Simulation summary

tetragonal SrHfO3 [I4/mcm], Ti substituting for Sr, 1 in 8 by MACE-MPA-0 (machine-learned potential) => ΔE_sub 3.45 eV
CoPt3 [Pm-3m], Mn substituting for Pt, 1 in 24 by r2SCAN => ΔE_sub -0.87 eV
Ba2Nb5O9 [P4/mmm], scandium substituting for barium, 1 of 4 replaced by HSE06 (remark: doubtful: it includes the strain energy of another functional's geometry) => ΔE_sub 2.35 eV
SrTaNO2 [I4cm], La substituting for Sr, 1 in 8 by HSE06 (remark: doubtful: it includes the strain energy of another functional's geometry) => ΔE_sub -0.32 eV